Calculated properties

Q: What does r²SCAN give for interstitial N in Au (space group Fm-3m) (under 1 bar each of NH3 and H2, if no compound forms) (remark: this method missed its lab check on heats of solution)?
A: The log10 of the nitrogen solubility (atoms per host atom) at 100 °C is -59.5, the log10 of the nitrogen solubility (atoms per host atom) at 400 °C is -32.3 and the log10 of the nitrogen solubility (atoms per host atom) at 800 °C is -19.4.